Relaxed structures from a DFT study of RuCp2 adsorbed on bare θ-TaN(0001), ending in Ta

They can include metastable forms and reference structures, such as a clean host or a free molecule. Learned potentials proposed many of the starting structures, and made any amorphous part.

A slab (C10H10N36RuTa48), relaxed in r2SCAN+rVV10 with the first 36 atoms held:
105
Lattice="10.1499 0 0 -5.0749 8.79 0 0 0 30" pbc="T T F"
Ta 0 0 5
Ta 5.075 0 5
Ta 2.537 1.465 5
Ta 7.612 1.465 5
Ta 0 2.93 5
Ta 5.075 2.93 5
Ta -2.537 4.395 5
Ta 2.537 4.395 5
Ta 0 5.86 5
Ta 5.075 5.86 5
Ta -2.537 7.325 5
Ta 2.537 7.325 5
N 3.383 0 6.44
N 8.458 0 6.44
N 0.846 1.465 6.44
N 5.921 1.465 6.44
N -1.692 2.93 6.44
N 3.383 2.93 6.44
N 0.846 4.395 6.44
N 5.921 4.395 6.44
N -1.692 5.86 6.44
N 3.383 5.86 6.44
N -4.229 7.325 6.44
N 0.846 7.325 6.44
Ta 0 0 7.88
Ta 5.075 0 7.88
Ta 2.537 1.465 7.88
Ta 7.612 1.465 7.88
Ta 0 2.93 7.88
Ta 5.075 2.93 7.88
Ta -2.537 4.395 7.88
Ta 2.537 4.395 7.88
Ta 0 5.86 7.88
Ta 5.075 5.86 7.88
Ta -2.537 7.325 7.88
Ta 2.537 7.325 7.88
N 3.385 0.001 9.326
N 0.847 1.464 9.326
N 5.921 1.463 9.325
N -1.691 2.929 9.321
N 3.383 2.928 9.327
N 0.847 4.395 9.323
N 5.918 4.391 9.32
N -1.693 5.862 9.319
N 3.379 5.855 9.322
N 0.844 7.328 9.323
N 5.92 7.323 9.322
N 3.384 8.788 9.322
Ta 5.076 0.002 10.773
Ta 2.538 1.464 10.776
Ta 7.615 1.463 10.766
Ta 0.004 2.933 10.766
Ta 5.075 2.925 10.774
Ta 2.538 4.389 10.774
Ta 7.609 4.395 10.757
Ta -0.004 5.868 10.762
Ta 5.071 5.853 10.76
Ta -2.538 7.327 10.767
Ta 2.534 7.327 10.765
Ta -5.07 8.787 10.768
N 0.841 1.467 12.209
N 5.949 1.468 12.208
N 3.381 2.921 12.209
N 8.455 2.934 12.155
N 0.845 4.419 12.174
N 5.923 4.398 12.175
N 3.368 5.846 12.184
N -1.703 5.87 12.179
N 0.849 7.325 12.186
N 5.923 7.305 12.172
N -1.698 8.787 12.199
N 3.39 8.781 12.168
Ta 7.728 1.479 13.639
Ta -2.546 4.44 13.614
Ta 5.056 5.84 13.624
Ta 0.001 5.853 13.632
Ta 2.549 7.267 13.638
Ta 5.113 0.015 13.705
Ta 2.481 1.431 13.69
Ta 5.086 2.922 13.655
Ta -0.047 2.994 13.663
Ta 2.507 4.402 13.673
Ta -2.561 7.311 13.653
Ta 5.04 8.737 13.672
C 3.413 0.015 15.35
C 3.737 2.413 15.48
Ru 0.552 1.513 15.632
C 5.098 1.664 15.556
C 4.843 0.199 15.803
H -2.147 7.89 15.777
C 2.703 1.317 15.864
H 7.647 1.179 16.058
H 3.59 3.297 16.109
H 5.874 2.104 16.179
C 8.616 1.326 16.532
H 0.089 8.536 16.733
H -1.341 3.547 16.766
H 2.687 1.265 16.95
H 4.129 7.988 16.915
C -0.975 2.558 16.997
C 9.386 0.248 17.081
C 0.128 2.237 17.826
C 0.245 0.818 17.883
H 0.781 2.952 18.302
H 1.01 0.264 18.407

A slab (C10H10N36RuTa48), relaxed in r2SCAN+rVV10 with the first 36 atoms held:
105
Lattice="10.1499 0 0 -5.0749 8.79 0 0 0 30" pbc="T T F"
Ta 0 0 5
Ta 5.075 0 5
Ta 2.537 1.465 5
Ta 7.612 1.465 5
Ta 0 2.93 5
Ta 5.075 2.93 5
Ta -2.537 4.395 5
Ta 2.537 4.395 5
Ta 0 5.86 5
Ta 5.075 5.86 5
Ta -2.537 7.325 5
Ta 2.537 7.325 5
N 3.383 0 6.44
N 8.458 0 6.44
N 0.846 1.465 6.44
N 5.921 1.465 6.44
N -1.692 2.93 6.44
N 3.383 2.93 6.44
N 0.846 4.395 6.44
N 5.921 4.395 6.44
N -1.692 5.86 6.44
N 3.383 5.86 6.44
N -4.229 7.325 6.44
N 0.846 7.325 6.44
Ta 0 0 7.88
Ta 5.075 0 7.88
Ta 2.537 1.465 7.88
Ta 7.612 1.465 7.88
Ta 0 2.93 7.88
Ta 5.075 2.93 7.88
Ta -2.537 4.395 7.88
Ta 2.537 4.395 7.88
Ta 0 5.86 7.88
Ta 5.075 5.86 7.88
Ta -2.537 7.325 7.88
Ta 2.537 7.325 7.88
N 8.46 0.001 9.316
N 0.846 1.464 9.323
N 5.917 1.463 9.321
N -1.693 2.934 9.32
N 3.382 2.927 9.322
N 0.843 4.4 9.324
N 5.922 4.393 9.322
N -1.689 5.86 9.331
N 3.382 5.859 9.314
N -4.226 7.324 9.322
N 0.841 7.321 9.327
N -1.692 8.786 9.329
Ta 5.076 5.86 10.749
Ta 0.002 -0.001 10.763
Ta 2.535 1.46 10.772
Ta 7.61 1.468 10.755
Ta -0.003 2.93 10.764
Ta 5.072 2.927 10.766
Ta -2.535 4.399 10.776
Ta 2.538 4.394 10.76
Ta -0.002 5.861 10.791
Ta -2.534 7.322 10.783
Ta 2.539 7.324 10.752
Ta -0.003 8.785 10.773
N 8.467 0.01 12.172
N 0.833 1.463 12.186
N 5.915 1.47 12.173
N -1.685 2.925 12.177
N 3.381 2.93 12.178
N 0.847 4.395 12.188
N 5.916 4.372 12.19
N -1.685 5.859 12.234
N 3.374 5.861 12.15
N -4.233 7.331 12.181
N 0.858 7.323 12.211
N -1.688 8.785 12.224
Ta 7.653 1.491 13.6
Ta 0.001 2.946 13.631
Ta 2.509 4.362 13.622
Ta 5.007 5.831 13.616
Ta 2.554 7.361 13.611
Ta -0.004 0.013 13.653
Ta 5.13 0.027 13.678
Ta 2.549 1.476 13.679
Ta 5.076 2.877 13.653
Ta 7.575 4.379 13.676
Ta -2.595 7.298 13.706
Ta 0.051 5.835 13.778
C 5.709 7.207 15.356
C 1.14 7.406 15.419
C 6.128 4.859 15.481
Ru -1.683 8.773 15.545
C -2.677 5.63 15.586
H 2.265 7.513 15.64
C 5.03 5.894 15.709
H 5.162 8.101 15.754
C -3.027 7.075 15.942
C 0.586 6.135 16.031
H 5.986 3.961 16.09
H -1.89 5.215 16.205
H 1.283 5.315 16.191
C 0.413 8.539 16.173
H 6.042 0.662 16.361
H 4.438 5.823 16.614
H -3.05 7.22 17.026
C -0.187 6.53 17.174
C -0.28 7.9 17.283
H -0.586 5.832 17.901
H -0.674 8.436 18.139

A slab (C10H10N36RuTa48), relaxed in rev-vdW-DF2 with the first 36 atoms held:
105
Lattice="10.1844 0 0 -5.0922 8.8199 0 0 0 30.102" pbc="T T F"
Ta 0 0 5.017
Ta 5.092 0 5.017
Ta 2.546 1.47 5.017
Ta 7.638 1.47 5.017
Ta 0 2.94 5.017
Ta 5.092 2.94 5.017
Ta -2.546 4.41 5.017
Ta 2.546 4.41 5.017
Ta 0 5.88 5.017
Ta 5.092 5.88 5.017
Ta -2.546 7.35 5.017
Ta 2.546 7.35 5.017
N 3.394 0 6.462
N 8.487 0 6.462
N 0.849 1.47 6.462
N 5.941 1.47 6.462
N -1.698 2.94 6.462
N 3.395 2.94 6.462
N 0.849 4.41 6.462
N 5.941 4.41 6.462
N -1.698 5.88 6.462
N 3.394 5.88 6.462
N -4.243 7.35 6.462
N 0.849 7.35 6.462
Ta 0 0 7.907
Ta 5.092 0 7.907
Ta 2.546 1.47 7.907
Ta 7.638 1.47 7.907
Ta 0 2.94 7.907
Ta 5.092 2.94 7.907
Ta -2.546 4.41 7.907
Ta 2.546 4.41 7.907
Ta 0 5.88 7.907
Ta 5.092 5.88 7.907
Ta -2.546 7.35 7.907
Ta 2.546 7.35 7.907
N 3.397 0.002 9.357
N 0.85 1.469 9.358
N 5.942 1.469 9.356
N -1.696 2.939 9.353
N 3.395 2.938 9.358
N 0.85 4.411 9.355
N 5.938 4.406 9.352
N -1.699 5.883 9.351
N 3.391 5.876 9.354
N 5.94 7.348 9.354
N 0.848 7.353 9.355
N 3.396 8.819 9.354
Ta 5.094 0.003 10.807
Ta 2.547 1.469 10.812
Ta 7.642 1.469 10.802
Ta 0.004 2.944 10.802
Ta 5.093 2.936 10.81
Ta 2.548 4.405 10.81
Ta 7.635 4.41 10.795
Ta -0.003 5.888 10.799
Ta 5.09 5.873 10.798
Ta -2.546 7.352 10.803
Ta 2.544 7.352 10.803
Ta -5.086 8.816 10.805
N 5.973 1.472 12.247
N -1.7 2.945 12.197
N 3.392 2.93 12.249
N 0.849 4.435 12.213
N 5.943 4.412 12.218
N -1.707 5.893 12.22
N 3.38 5.867 12.223
N 5.945 7.331 12.213
N 0.851 7.353 12.226
N -1.701 8.818 12.237
N 3.402 8.812 12.21
N 0.844 1.472 12.25
Ta 5.13 0.017 13.743
Ta 2.496 1.44 13.733
Ta 7.747 1.484 13.68
Ta 5.102 2.93 13.696
Ta -0.04 3.002 13.707
Ta 2.515 4.415 13.712
Ta -2.554 4.454 13.66
Ta 0.007 5.877 13.677
Ta 5.074 5.861 13.671
Ta -2.566 7.337 13.694
Ta 2.558 7.295 13.683
Ta 5.062 8.769 13.715
C 3.423 0.01 15.395
C 3.756 2.411 15.536
C 5.115 1.662 15.612
Ru 0.555 1.518 15.686
C 4.858 0.192 15.85
H -2.159 7.906 15.825
C 2.714 1.314 15.915
H 7.682 1.178 16.129
H 5.899 2.1 16.24
H 3.608 3.302 16.168
C 8.658 1.328 16.605
H -1.34 3.563 16.826
H 0.093 8.545 16.782
H 2.7 1.258 17.009
H 4.157 8.011 17.006
C -0.965 2.57 17.059
C 9.433 0.251 17.161
C 0.147 2.255 17.887
C 0.266 0.831 17.953
H 0.805 2.98 18.362
H 1.039 0.278 18.484

A slab (C10H10N36RuTa48), relaxed in vdW-DF2 with the first 36 atoms held:
105
Lattice="10.427 0 0 -5.2135 9.03 0 0 0 30.819" pbc="T T F"
Ta 0 0 5.137
Ta 5.214 0 5.137
Ta 2.606 1.505 5.137
Ta 7.82 1.505 5.137
Ta 0 3.01 5.137
Ta 5.214 3.01 5.137
Ta -2.606 4.515 5.137
Ta 2.606 4.515 5.137
Ta 0 6.02 5.137
Ta 5.213 6.02 5.137
Ta -2.606 7.525 5.137
Ta 2.606 7.525 5.137
N 3.475 0 6.616
N 8.689 0 6.616
N 0.869 1.505 6.616
N 6.083 1.505 6.616
N -1.738 3.01 6.616
N 3.475 3.01 6.616
N 0.869 4.515 6.616
N 6.083 4.515 6.616
N -1.738 6.02 6.616
N 3.475 6.02 6.616
N -4.345 7.525 6.616
N 0.869 7.525 6.616
Ta 0 0 8.095
Ta 5.214 0 8.095
Ta 2.606 1.505 8.095
Ta 7.82 1.505 8.095
Ta 0 3.01 8.095
Ta 5.214 3.01 8.095
Ta -2.606 4.515 8.095
Ta 2.606 4.515 8.095
Ta 0 6.02 8.095
Ta 5.213 6.02 8.095
Ta -2.606 7.525 8.095
Ta 2.606 7.525 8.095
N 3.477 0.002 9.579
N 0.87 1.504 9.582
N 6.082 1.504 9.578
N -1.736 3.009 9.575
N 3.476 3.008 9.581
N 0.87 4.515 9.577
N 6.08 4.511 9.575
N -1.74 6.022 9.572
N 3.472 6.016 9.575
N 0.867 7.528 9.576
N 6.081 7.524 9.576
N 3.477 9.029 9.575
Ta 5.213 0.003 11.066
Ta 2.609 1.504 11.072
Ta 7.824 1.504 11.058
Ta 0.006 3.013 11.063
Ta 5.213 3.005 11.071
Ta 2.607 4.51 11.065
Ta 7.816 4.513 11.053
Ta -0.006 6.029 11.055
Ta 5.211 6.013 11.055
Ta -2.608 7.528 11.062
Ta 2.605 7.53 11.059
Ta -5.206 9.026 11.066
N 3.469 0 12.525
N 0.873 1.507 12.548
N 6.106 1.506 12.536
N -1.738 3.011 12.479
N 3.473 2.998 12.536
N 0.866 4.543 12.494
N 6.081 4.514 12.505
N -1.755 6.029 12.504
N 3.458 6.011 12.503
N 0.867 7.532 12.509
N 6.089 7.503 12.499
N 3.486 9.024 12.489
Ta 7.92 1.52 13.99
Ta 5.214 2.998 14.045
Ta -2.622 4.559 13.991
Ta 2.566 4.556 14.027
Ta 0.004 6.009 13.999
Ta 5.199 5.998 14
Ta -2.63 7.503 14.022
Ta 2.62 7.47 14.011
Ta 5.253 0.004 14.088
Ta 2.555 1.48 14.068
Ta -0.044 3.064 14.062
Ta 5.18 8.984 14.068
C 3.505 0.018 15.814
C 5.215 1.685 16.028
C 3.866 2.426 15.96
Ru 0.544 1.55 16.066
C 4.958 0.203 16.225
H -2.185 8.144 16.246
C 2.795 1.336 16.29
H 6.002 2.103 16.646
H 3.728 3.313 16.578
H 7.941 1.312 16.799
H 0.107 8.746 17.123
C 8.905 1.413 17.273
H 2.687 1.295 17.371
H -1.265 3.635 17.483
C -0.908 2.641 17.696
H 4.234 8.302 17.678
C 9.668 0.32 17.81
C 0.313 0.872 18.547
C 0.23 2.301 18.473
H 0.921 3.001 18.918
H 1.084 0.308 19.05
